We ran rev-vdW-DF2 on Fe2SeTe in P4mm (-1.2% biaxial strain in the (001) plane) and found that its mean density of states in a window of roughly ±0.2 eV centred on E_F is 0.737 states/eV per atom, its ⟨v_F⟩ is 2.721 10⁵ m/s, its spin polarisation near the Fermi level is 1.90 %, its largest local magnetic moment (spin contribution) is 1.770 Bohr magnetons, its strain energy is 2.872 meV per atom and its ⟨σ_∥⟩ (tension positive) is -2.068 GPa.